Q: What does PBE give for Li$_3$NiC$_4$ [Immm] (keeping the Sc$_3$NiC$_4$ lattice)?
A: The near-Fermi-level density of states (DOS, window half-width ≈ 0.2 eV) is 0.127 states/eV per atom.

Q: What does LDA give for TiMo [Cmmm] (+0.5% axial strain in the [010] direction)?
A: The near-Fermi-level density of states (DOS, window half-width ≈ 0.2 eV) is 1.085 states/eV per atom, the mean magnitude of the group velocity on the Fermi surface is 4.852 10⁵ m/s, the total energy per atom referenced to zero strain is -0.113 meV per atom and the uniaxial stress (tension positive) is 0.778 GPa.

Task: estimate the RPBE result for Cr$_3$MnSe$_4$ [P2/m].
Answer: near-Fermi-level density of states (DOS, window half-width ≈ 0.2 eV) 0.757 states/eV per atom, spin polarisation of the electronic states near the Fermi level -19.08 % and highest spin magnetic moment among all atomic sites 3.729 μB

Q: What does r²SCAN give for platinum?
A: The near-Fermi-level density of states (DOS, window half-width ≈ 0.2 eV) is 1.792 states/eV per atom and the mean magnitude of the group velocity on the Fermi surface is 4.224 10⁵ m/s.

Task: estimate the r²SCAN result for PdRuSi [P-62m].
Answer: near-Fermi-level density of states (DOS, window half-width ≈ 0.2 eV) 0.561 states/eV per atom, spin polarisation of the electronic states near the Fermi level -6.23 % and highest spin magnetic moment among all atomic sites 0.463 μB

Q: What does PBEsol give for SiPb [P6$_3$/mmc]?
A: The near-Fermi-level density of states (DOS, window half-width ≈ 0.2 eV) is 0.583 states/eV per atom.

Q: What does SCAN give for AgCuAl3 [Cm]?
A: The near-Fermi-level density of states (DOS, window half-width ≈ 0.2 eV) is 0.306 states/eV per atom.

Task: estimate the PBEsol result for La2ZnVO6 [P4/mmm] (remark: doubtful).
Answer: near-Fermi-level density of states (DOS, window half-width ≈ 0.2 eV) 0.293 states/eV per atom